r2SCAN+SOC run on Li₄TlBiO₆ [C2] finished: magnitude of the valence-band spin splitting = 8 meV, VB spin-splitting coefficient α = 0.06 eV Å, conduction-band spin splitting = 0.00 meV
r²SCAN run on ZrNiZn₁₁ [C2/m] finished: dip position in the reflection spectrum = 480 nm, reflectivity at the dip wavelength = 51 %